## H-terminated Si(001)-(2×1) under −1.5% in-plane strain, neutral Te atom on Si's site, in-plane supercell area 2.29 nm²
r²SCAN+rVV10 results
remark: this method missed its lab check
segregation energy from the 9th atomic layer to the surface layer, with the displaced H of that site given off as ½ H2, negative if favorable: -1.63 eV